[r²SCAN] amorphous InGaZnO4 of low density (5.24 g/cm³), O atom (bonded to 2 In and 1 Ga; to 2 In, 1 Ga and 1 Zn without the defect; 3.73 Å from the defect) at interstitial H (charge +1; as a hydroxyl; nearest metals In at 2.8 Å, Zn at 2.9 Å, In at 3.0 Å, Zn at 3.0 Å and In at 3.1 Å) (remark: not checked against measurements; a learned potential made the glass; includes a lasting rearrangement of the glass; without the cell's charged background, about 0.2 eV higher per unit of positive charge; with the core hole its sign may differ): initial-state O 1s binding-energy shift (relative to its element's mean in the defect-free film) = -0.32 eV, initial-state O 1s binding-energy shift (relative to the same atom without the defect) = -0.10 eV